First-principles data

With transition-state theory on r2SCAN+rVV10, we obtain for AsH3 adsorbed on a-SiO2 with an OH site density of 4.1 sites/nm² (1.45 nm² supercell) (remark: not checked against measurements; one patch of a glass that a learned potential made; the slab has a lower form) a Arrhenius activation energy of molecular desorption (250 °C) of 0.30 eV, a log10 of the prefactor of molecular desorption in s⁻¹ (250 °C) of 14.6, a log10 of the rate constant of molecular desorption in s⁻¹ (150 °C) of 11.0, a log10 of the rate constant of molecular desorption in s⁻¹ (250 °C) of 11.7, a log10 of the rate constant of molecular desorption in s⁻¹ (350 °C) of 12.2 and a log10 of the rate constant of molecular desorption in s⁻¹ (450 °C) of 12.5.
Calculations on methoxo(methyl)bis(methylcyclopentadienyl)hafnium adsorbed on a full inhibitor layer of aniline (bound by aniline → C6H6N* + ½ H2; 1.9 per nm²), less one molecule per cell, on bare ruthenium(0001) (1.57 nm² supercell) with transition-state theory on optB88-vdW//r2SCAN+rVV10 (remark: not checked against measurements; with estimated vibrations) yield a Arrhenius activation energy of molecular desorption (250 °C) of 1.52 eV, a log10 of the rate constant of molecular desorption in s⁻¹ (150 °C) of 3.3, a log10 of the rate constant of molecular desorption in s⁻¹ (250 °C) of 6.8 and a log10 of the rate constant of molecular desorption in s⁻¹ (350 °C) of 9.1.
Calculations on MoCl5 adsorbed on a full inhibitor layer of pentanenitrile (bound by BuCN → C5H8N* + ½ H2; 2.7 per nm²) on bare tungsten(110) (1.48 nm² supercell) with transition-state theory on rev-vdW-DF2//r2SCAN+rVV10 (remark: not checked against measurements; with estimated vibrations) yield a Arrhenius activation energy of molecular desorption (400 °C) of 1.46 eV, a log10 of the rate constant of molecular desorption in s⁻¹ (250 °C) of 4.6, a log10 of the rate constant of molecular desorption in s⁻¹ (400 °C) of 7.7 and a log10 of the rate constant of molecular desorption in s⁻¹ (550 °C) of 9.7.
With transition-state theory on HSE06-D3(BJ)//r2SCAN+rVV10, we obtain for HfI4 adsorbed on a full inhibitor layer of butanethiol (bound by BuSH + OH* → C4H9S* + H2O; 3.3 per nm²) on amorphous HfO2 with 6.7 OH per nm² (1.19 nm² cell) (remark: not checked against measurements; one patch of a glass that a learned potential made; with estimated vibrations) a Arrhenius activation energy of molecular desorption (250 °C) of 1.70 eV, a log10 of the rate constant of molecular desorption in s⁻¹ (150 °C) of -1.3, a log10 of the rate constant of molecular desorption in s⁻¹ (250 °C) of 2.5 and a log10 of the rate constant of molecular desorption in s⁻¹ (350 °C) of 5.2.